DFT results

Formula & Symmetry & Functional & Result & experiment \\
\hline
lithium calcium protactinium sulfide (Li₂CaPaS₄) & I4̄m2 & r²SCAN & net magnetic moment μ 0.12 μB per atom & - \\
titanium vanadium gallium nitride (Ti₃VGa₂N₂) & P3m1 & r²SCAN & mean net atomic charge of Ti from Bader analysis 1.45 e; mean net atomic charge of V from Bader analysis 1.21 e; mean net atomic charge of Ga from Bader analysis -0.92 e; mean net atomic charge of N from Bader analysis -1.86 e & - \\
Ba-Pd-Ag compound Ba₃Pd₄Ag₂ & C2/m & r²SCAN & C11 75.0 GPa; C12 30.7 GPa; C13 37.7 GPa; C22 103 GPa; C23 44.4 GPa; C33 83.0 GPa & - \\
rubidium silver copper chloride (Rb₂AgCu₂Cl₆) & C2/m & r²SCAN+rVV10 & minimum copper–chlorine bond distance d_min 2.18 Å; minimum silver–chlorine bond distance d_min 2.59 Å; minimum rubidium–chlorine bond distance d_min 3.30 Å & - \\
Ba3Pd2Bi4 & C2/m & r²SCAN+rVV10 & Fermi-level density of states 0.19 per eV per atom & - \\
La-Au-Bi compound La₅Au₂Bi & I4/mcm & r²SCAN & logarithmic derivative of the magnetic moment with respect to volume -0.29; bulk modulus (K) 49.6 GPa & - \\
12R-lead iodide & - & r²SCAN+rVV10 shifted to the HSE06 gap & refractive index at 589 nm (E ⊥ c) 2.67; nc(589 nm) 2.61 & PbI2 (P-3m1): refractive index = 2.8 (at 589 nm, in the basal plane), refractive index = 2.13 (at 589 nm, along c) \\
Ba2Zn3Ga4Al & P-4m2 & r²SCAN & bulk modulus B0 54 GPa & - \\
lithium uranium oxide (LiU₂O₆) & Pnn2 & r²SCAN+U & net magnetic moment μ 0.11 μB per atom & - \\
Sn₆PTe₃Se₂ & C2/m & r²SCAN+rVV10 & width of the energy range where the principal components of Re ε differ in sign 0.00 eV; interband ε2 averaged over 800–2500 nm 18 & - \\
rubidium lead zinc fluoride (Rb₃PbZn₂F₉) & P3̄m1 & r²SCAN & density of states effective mass for electrons 0.53 m0; effective density of states at the conduction band edge at 300 K 9.6e+18 per cm³; spacing of the two lowest CBs 0.86 eV; effective mass (holes) 1.2 m0; mh* (DOS) 1.9 m0; effective density of states in the valence band at 300 K 6.5e+19 per cm³ & - \\
indium chromium oxide (In₂Cr₃O₈) & C2/m & r²SCAN+U & In 5s partial density of states at the Fermi level per eV per In atom 0.027; In 5p partial density of states at the Fermi level per eV per In atom 0.034; Cr 3d partial density of states at the Fermi level per eV per Cr atom 0.71; O 2p partial density of states at the Fermi level per eV per O atom 0.22 & - \\